| formula | space group | functional | lowest optical-branch frequency at the BZ center (negative for an imaginary mode) [cm⁻¹] | average ε∞ | n∞ (orientational average) | birefringence n∥ − n⊥ relative to the optic axis |
|---|---|---|---|---|---|---|
| B5P3As2 | R3m | DFT (PBEsol) | 105.6 | 9.571 | 3.094 | 0.015 |